Simulation summary

CCHCHCHCO* dissociation to CCHCCHCO* + H* at the (0001) surface of cobalt | optB88-vdW//rev-vdW-DF2 (remark: not checked against measurements) | ΔEr (each adsorbed species calculated separately) 0.13 eV
AlN(0001) surface terminated by NH2 on three quarters of the top Al and by NH3 on the remaining quarter, MoOF4 adsorbed, 1.00 nm² surface unit cell, gas-phase pressure of 10 Pa | transition-state theory on rev-vdW-DF2//r2SCAN+rVV10 (remark: not checked against measurements; includes a surface proton's move; the polar slab has an unscreened field) | log10 of the equilibrium fractional coverage of the molecular (non-dissociated) precursor state at 250 °C, ignoring its reactions -6.6
gas-phase ion-pair formation e⁻ + Nb(NtBu)Br3 → Nb(NtBu)Br2⁺ + Br⁻ + e⁻ | r2SCAN-D4//ωB97X-D3(BJ) (remark: not checked against measurements) | minimum energy thermochemically required for the reaction at 0 K 8.09 eV
H:Si0.5Ge0.5(100)-(2×1) with both atoms of every dimer singly H-terminated, Hf atom (in C9H24HfN3; bonded to 3 N, and to Si of the surface) of the adsorbed product of the step Si-H* + Hf(NEtMe)4 → Si-Hf(NEtMe)3* + HNEtMe, at a coverage of 0.82/nm² | PBEsol ΔSCF on r2SCAN+rVV10 geometries (remark: not checked against measurements; one random arrangement of the alloy; the product may have lower forms; less sure for a transition metal in a compound) | Hf 4f7/2 core-level shift (CLS) referenced to Hf coordinated by 4 N in the free Hf(NEtMe)4 molecule -0.11 eV